Calculations on the initial uptake of tricarbonyl(trimethylenemethane)ruthenium after the inhibitor trimethoxy(propyl)silane (100 Pa; a layer with a one-molecule gap in each cell wherever it stays) on H-terminated Si(100)-(2×1) (one H per dimer atom) vs. a-SiO$_{2}$ (4.1 OH/nm²) (precursor at 10 Pa) with transition-state theory on optB88-vdW//r2SCAN+rVV10 (no better than guessing on published processes) (remark: r2SCAN+rVV10 missed its lab check on sticking probabilities; first steps on ideal surfaces, not a film's selectivity; one patch of a glass that a learned potential made; the reference surface relaxed to a lower form; the slab has a lower form; this approach missed its lab check on selectivity; uptake on H-terminated Si is rough) yield a log10 of the uptake rate on H-terminated Si over that on SiO2 (150 °C) of -11.8.